Calculated properties

According to HSE, Ga2GeSiS2 (P21/m, No. 11) has a theoretical minimum direct band gap of 1.21 eV, a density ρ of 3.59 g/cm³ and a signed distance to the hull of all other phases (positive above) of 37 meV per atom.
At the HSE level, Ba2CaCl6 (Immm, No. 71) shows a theoretical Eg of 6.54 eV.